Computed values

Calculations on an O atom (neighbours Zn at 1.84 Å (which has 4 O), Ga at 1.92 Å (4 O), In at 2.08 Å (5 O); 3.6 Å from the defect) at interstitial H (charge -1; as H on metal; nearest metals Ga at 1.7 Å, In at 2.0 Å, In at 2.4 Å, In at 3.2 Å and Ga at 3.4 Å) in low-density a-InGaZnO4 model with ρ = 4.75 g·cm⁻³ with r2SCAN (remark: not checked against measurements; a learned potential made the glass; usually not the lowest form at this charge; without the cell's charged background, about 0.2 eV higher per unit of positive charge; with the core hole its sign may differ) yield an O 1s XPS binding energy shift (initial-state approximation) referenced to the mean of all O sites in the defect-free film of -0.40 eV and an initial-state contribution to the O 1s binding energy shift, referenced to the same atom with no defect present of -0.63 eV.